compound; space group; system; theory; remark; result
SnGeSi8C10; C222; -; PW91; doubtful; mh* (harmonic average over directions) 0.507 m₀
tetragonal NbO4Ti; I-4m2, no. 119; (100) surface, film 3.9 angstroms in thickness; DFT (LDA); -; WF 4.14 eV
HfZrSe4; R-3m; (11-20) surface, 9.9 Å film; DFT-PBEsol; -; density of states N(E) averaged over approximately EF ± 0.2 eV 0.195 states/eV per atom
trigonal AlGaN2; P3m1, no. 156; O(N) defect (next to 1 Al and 3 Ga), 1-in-18 replacement; DFT-PBEsol; -; "unit cell dimension a 3.156 Å; cell length c 5.120 Å; mean dopant–neighbour distance over the 4 closest atoms 1.987 Å; change in cell volume per atom 1.095 %"
rhombohedral AlGaP2; R3m, no. 160; (11-20) surface, film 7.8 angstroms in thickness; RPBE; -; ionization potential (IP) 5.44 eV
orthorhombic InN5Sc3Y; Imm2, no. 44; (010) surface, film 6.9 angstroms in thickness; DFT-r2SCAN; doubtful: it includes the strain energy of another functional's geometry; surface energy 1.15 J/m^2
monoclinic Al8Nb3; C2/m, no. 12; -; DFT-PBE; -; V/N 16.2 A^3/atom
orthorhombic Ag2Cu3NiSn2; Amm2, no. 38; Bi(Sn) defect (site 1 of 2), 12.5% Bi-doped; DFT-PBEsol; -; density of states N(E) averaged over approximately EF ± 0.4 eV 0.372 states/eV per atom